Calculated properties

r²SCAN+rVV10 run on PdAsPo (P213, No. 198) finished: energy of formation = -0.2 eV per atom